formula	space group	case	functional	remark	average outward relaxation of the first-neighbor shell around the defect [Å]	largest displacement of a host atom [Å]
Sc4AlN5	C2/m	neutral Sc vacancy (site 1 of 2), 30-atom cell	DFT-PBE	-	0.139	0.227
WTi3O8	Cmmm	point defect V_O^{0} (site 2 of 3), periodic cell with 24 atoms	DFT-PBE	-	0.204	0.224
Au2PbP2	Cmcm	neutral P vacancy, 30-atom cell	DFT-PBEsol	-	-0.016	1.606
Li2TaNbO6	R3	point defect V_Ta^{0}, periodic cell with 40 atoms	DFT-PBE	-	0.300	0.679
SiGe	R3m	point defect V_Ge^{0} (next to 4 Si), periodic cell with 32 atoms	DFT-PBE	-	-0.142	0.263
HfZrSi2O8	I-4m2	point defect V_Si^{0} (site 1 of 2), periodic cell with 36 atoms	DFT-PBE	-	0.070	0.107
Ti2CN	P-3m1	point defect V_N^{0} (site 2 of 2), periodic cell with 48 atoms	DFT-PBEsol	-	0.074	0.075
Y2Sc2InN5	R3m	point defect Sc_Y^{0} (site 1 of 2), periodic cell with 30 atoms	DFT-r2SCAN	-	-0.067	0.077
Ga2AsSb	Pmm2	point defect V_Ga^{0} (next to 3 As and 1 Sb), periodic cell with 24 atoms	DFT-PBE	-	-0.341	0.861
titanium disulfide (TiS2)	I41/amd	point defect V_S^{0}, periodic cell with 24 atoms	DFT-PBEsol	-	0.292	0.344
BiSbTe3	P1	point defect V_Bi^{0} (site 1 of 3), periodic cell with 30 atoms	PBE+D3(BJ)	-	-0.017	0.454
pyrite-type palladium diarsenide	-	point defect Pd_As^{0}, periodic cell with 24 atoms	DFT (LDA)	-	-0.009	0.370
InGa2Al2Sb5	Cm	point defect Ga_Al^{0} (site 2 of 2), periodic cell with 30 atoms	DFT-PBE	-	-0.003	0.003
WMoGe2Si2	Cmmm	neutral W vacancy, 36-atom cell	DFT-r2SCAN	-	-0.044	0.080
PbHCl	P63/mmc	neutral H vacancy, 24-atom cell	DFT-PBEsol	-	0.069	0.075
ZrTiSi4	Amm2	point defect V_Si^{0} (site 4 of 4), periodic cell with 30 atoms	DFT-PBEsol	-	-0.031	0.093
GaAlP2	R3m	point defect Ga_P^{0} (next to 1 Al and 3 Ga), periodic cell with 28 atoms	DFT-PBEsol	-	0.083	0.120
W2S3Se	P3m1	point defect V_S^{0} (site 3 of 3), periodic cell with 24 atoms	PBE+D3(BJ)	-	-0.041	0.046
tetragonal spinel zinc manganite	-	point defect V_Zn^{0}, periodic cell with 28 atoms	DFT-PBEsol	not the ground state	0.314	0.486
GeSiO4	P21	point defect Ge_Si^{0}, periodic cell with 24 atoms	DFT-PBEsol	-	0.123	0.164
BiSb3Se3Te3	Cm	point defect V_Se^{0} (site 2 of 3), periodic cell with 30 atoms	PBE+D3(BJ)	-	-0.103	0.125
InGaCuO4	R3m	point defect V_In^{0}, periodic cell with 28 atoms	DFT-PBE	-	0.211	0.232
TiMoS4	P-6m2	point defect Mo_S^{0} (next to 3 Mo), periodic cell with 24 atoms	rev-vdW-DF2	-	-0.160	0.277
GeSi4	Cm	point defect V_Ge^{0} (site 1 of 2), periodic cell with 30 atoms	DFT-PBEsol	-	-0.393	0.645